Computed values

Task: estimate the r2SCAN+rVV10 result for the reaction HfCp2Cl2 → Hf(C5H5)2Cl* + Cl* (HfCp2Cl2 = dichlorobis(cyclopentadienyl)hafnium) at a full inhibitor layer of acetylacetone (enol) (bound by Hacac → C5H7O2* + ½ H2; 2.7 per nm²) on bare W(110) (1.48 nm² cell) (remark: other bonds change too; the inhibitors move aside, over an unknown barrier).
Answer: transition-state Bader charge of the reacting W atom 0.33 e, transition-state Bader charge of the reacting Hf atom 1.97 e and transition-state Bader charge of the reacting Cl atom -0.69 e